Crystal, Method, Remark, "200 °C forward rate constant, log10(k/s⁻¹)", "300 °C forward rate constant, log10(k/s⁻¹)", "400 °C forward rate constant, log10(k/s⁻¹)", log10 kr (s⁻¹) for the reverse reaction at 300 °C
c-[C(CHC)CH(O)CHCCH]* → CHCCHCH(O)CCHC* on Rh(100), harmonic transition-state theory on r2SCAN+rVV10//rev-vdW-DF2, the same calculation in rev-vdW-DF2 missed its lab check on barriers, 4.3, 5.9, 7.0, 1.5